DFT results

[rev-vdW-DF2] body-centered cubic niobium, (111) slab, 5.7 Å film: density of states within about 0.2 eV of the Fermi energy = 0.875 states/eV per atom
[DFT (PBEsol)] Ta2VC3 (Immm), (010) slab, 8.7 Å film (remark: doubtful): density of states within about 0.2 eV of the Fermi energy = 0.382 states/eV per atom
[DFT (PBEsol)] B1 gadolinium nitride, (001) slab, 9.8 Å film: density of states within about 0.2 eV of the Fermi energy = 0.023 states/eV per atom, degree of spin polarisation around EF = 55.15 %, largest local spin magnetic moment μ_spin = 6.805 Bohr magnetons
[DFT (r2SCAN)] TiAl (P-6m2), (11-20) surface, 5.7 Å film: density of states within about 0.2 eV of the Fermi energy = 0.509 states/eV per atom
[DFT (r2SCAN)] tetragonal Zr2Fe, (101) slab, 4.2 Å film: density of states within about 0.2 eV of the Fermi energy = 1.166 states/eV per atom
[WC] CoNiGeSi (P21): density of states within about 0.2 eV of the Fermi energy = 0.480 states/eV per atom
[DFT-LDA] SrAgCuSi (R3m): density of states within about 0.2 eV of the Fermi energy = 0.337 states/eV per atom, avg. Fermi velocity vF = 7.160 10⁵ m/s
[DFT-LDA] CoNiSi4 (R-3m): density of states within about 0.2 eV of the Fermi energy = 0.173 states/eV per atom
[DFT (PBEsol)] Ti2CN (Pmmn), (100) surface, 6.0 Å film: density of states within about 0.2 eV of the Fermi energy = 0.572 states/eV per atom
[DFT (PBE)] SnSi2CGe2 (Imm2), (010) surface, 5.8 Å film (remark: doubtful: the k-mesh, or the interpolation on it, may be too coarse): density of states within about 0.2 eV of the Fermi energy = 0.361 states/eV per atom
[DFT (r2SCAN)] Ta3WMo2 (Amm2), (010) slab, 4.8 Å film: density of states within about 0.2 eV of the Fermi energy = 0.990 states/eV per atom
[DFT (PBEsol)] LiBeIrCu (F-43m), (110) surface, 9.8 Å film: density of states within about 0.2 eV of the Fermi energy = 0.333 states/eV per atom
[PW91] tantalum diboride, (11-20) film, about 9 Å thick, with Nb for the outermost Ta: density of states within about 0.2 eV of the Fermi energy = 0.305 states/eV per atom
[DFT-LDA] CrB-type calcium monosilicide, (001) slab, 9.7 Å film (remark: doubtful): density of states within about 0.2 eV of the Fermi energy = 0.266 states/eV per atom
[PW91] CoPtSi2 (Pmn21): density of states within about 0.2 eV of the Fermi energy = 0.210 states/eV per atom
[DFT (PBE)] CoTe2 (P-3m1), sheet, 3 layers: density of states within about 0.2 eV of the Fermi energy = 0.607 states/eV per atom
[vdW-DF-C09] AuCu4 (R-3m), (10-11) slab, 6.9 Å film: density of states within about 0.2 eV of the Fermi energy = 0.299 states/eV per atom
[PBE+rVV10L] IrCuAl2 (Cmme), (110) slab, 8.7 Å film: density of states within about 0.2 eV of the Fermi energy = 0.388 states/eV per atom
[DFT (r2SCAN)] C54 titanium disilicide (Fddd), (100) slab, 3.6 Å film: density of states within about 0.2 eV of the Fermi energy = 0.518 states/eV per atom
[DFT (PBE)] Zr2CN (R-3m), (11-20) slab, 9.8 Å film: density of states within about 0.2 eV of the Fermi energy = 0.392 states/eV per atom
[optB88-vdW] Td-tungsten ditelluride, sheet, 2 layers: density of states within about 0.2 eV of the Fermi energy = 0.185 states/eV per atom
[DFT (PBE)] TiW (Cmmm), (010) slab, 6.8 Å film: density of states within about 0.2 eV of the Fermi energy = 1.630 states/eV per atom
[DFT (PBEsol)] RuNi2Al3 (Cmmm), (100) slab, 6.1 Å film: density of states within about 0.2 eV of the Fermi energy = 0.623 states/eV per atom
[DFT-LDA] yttrium nickel borocarbide (I4/mmm), (100) slab, 3.5 Å film: density of states within about 0.2 eV of the Fermi energy = 0.469 states/eV per atom
[DFT (PBEsol)] VTaSe4 (Cmmm), (100) slab, 8.7 Å film: density of states within about 0.2 eV of the Fermi energy = 0.543 states/eV per atom, degree of spin polarisation around EF = 65.42 %, largest local spin magnetic moment μ_spin = 1.558 Bohr magnetons
[PBEsol+SOC] bcc molybdenum: density of states within about 0.2 eV of the Fermi energy = 0.634 states/eV per atom, avg. Fermi velocity vF = 7.698 10⁵ m/s
[optB86b-vdW] NiGe, (100) film, about 8 Å thick: density of states within about 0.2 eV of the Fermi energy = 0.547 states/eV per atom
[DFT (PBE)] CoPdNi (I4mm): density of states within about 0.2 eV of the Fermi energy = 1.109 states/eV per atom, avg. Fermi velocity vF = 3.039 10⁵ m/s, degree of spin polarisation around EF = -69.11 %, VRH shear modulus G = 82.51 GPa, modulus of elasticity (Hill average) = 215.6 GPa, C11 = 322.9 GPa
[DFT (PBE)] CoCu3 (Cmcm): density of states within about 0.2 eV of the Fermi energy = 0.747 states/eV per atom, degree of spin polarisation around EF = -59.81 %, largest local spin magnetic moment μ_spin = 1.568 Bohr magnetons
[DFT (PBE)] γ-MoC (P-6m2), (11-20) surface, 8.7 Å film: density of states within about 0.2 eV of the Fermi energy = 0.455 states/eV per atom
[SCC-DFTB (tight binding)] hcp silver (P6_3/mmc), (10-10) slab, 12.3 Å film: density of states within about 0.2 eV of the Fermi energy = 0.339 states/eV per atom
[DFT (PBEsol)] PdNiSi2 (P2_1), (001) slab, 13.9 Å film: density of states within about 0.2 eV of the Fermi energy = 0.400 states/eV per atom